Calculated properties

Calculations on HfNiSi<sub>4</sub> in P2/c with DFT (LDA) yield a density of states within about 0.4 eV of the Fermi level of 0.320 states/eV per atom.
With DFT-PBE, we obtain for SbB<sub>5</sub>N<sub>6</sub> in P3m1 a density of states within about 0.4 eV of the Fermi level of 0.137 states/eV per atom.
Calculations on Hf<sub>2</sub>ZrTiSe<sub>8</sub> in P-3m1 with DFT (LDA) yield a density of states within about 0.4 eV of the Fermi level of 0.230 states/eV per atom.
With DFT-PBEsol, we obtain for YVAs2 in P4/mmm (+3% biaxial strain in the (001) plane, other dimensions held) a density of states within about 0.4 eV of the Fermi level of 0.822 states/eV per atom, a largest spin moment on one atom of 2.002 μB, an energy relative to the unstrained cell of 24.73 meV/atom and a mean in-plane stress, positive in tension of 6.086 GPa.
With DFT-PBE, we obtain for Fe<sub>6</sub>Co<sub>5</sub>Ni in Pmmm (+4.5% [010]/[100] shear strain) a density of states within about 0.4 eV of the Fermi level of 0.854 states/eV per atom, a spin polarisation near the Fermi level of -61.85 % and a largest spin moment on one atom of 2.744 μB.
With DFT-PBE, we obtain for TaNb<sub>3</sub>Co<sub>8</sub> in R3m (+2% biaxial strain in (0001), no Poisson relaxation) a density of states within about 0.4 eV of the Fermi level of 1.626 states/eV per atom, a spin polarisation near the Fermi level of -9.09 %, a largest spin moment on one atom of 0.465 μB and a mean in-plane stress, positive in tension of 9.802 GPa.
Calculations on C14 TiMn<sub>2</sub> (-1.5% equibiaxial strain in (0001)) with rSCAN yield a density of states within about 0.4 eV of the Fermi level of 1.179 states/eV per atom.
Calculations on monoclinic Pd2TeSeS2 in P2_1, #4 (at 2 GPa) with DFT-PBE yield a density of states within about 0.4 eV of the Fermi level of 0.387 states/eV per atom.